Simulation summary

Compound, Functional, Remark, Adatom binding energy relative to the free atom (negative = bound) [eV]
a single Ti adatom on Ru(0001) under 3% of biaxial compression, r2SCAN+rVV10, this method missed its lab check on metal adatoms, -5.707
one adsorbed Ir atom on an Ag(100) substrate, DFT-PBEsol, the same calculation in r2SCAN+rVV10 missed its lab check on metal adatoms; functionals disagree on its spin, -4.683
isolated Cu adatom on Al(111) with 25% W in the top layer, RPBE, "the same calculation in r2SCAN+rVV10 missed its lab check on metal adatoms; the adatom is metastable, as it's lower once it enters or rearranges the surface; the added element's arrangement is assumed", -2.553